w-AlN with 16.7% La on the cation sublattice, ordered as complete columns parallel to c (unstrained Al<sub>40</sub>La<sub>8</sub>N<sub>48</sub> supercell) was studied in DFT-LDA (remark: the same calculation in HSE06 missed its lab check), where its calculated band gap (counting any defect levels) equals 2.54 eV.
Within HSE06 on r²SCAN+rVV10 geometries, Gd-substituted wurtzite Al<sub>0.83</sub>Sc<sub>0.17</sub>N (8.33% cation-site substitution) (fully relaxed Al<sub>36</sub>Sc<sub>8</sub>Gd<sub>4</sub>N<sub>48</sub> supercell, one special quasi-random structure) (remark: this method missed its lab check; 4f levels left out) is found to have a calculated band gap (counting any defect levels) of 4.51 eV.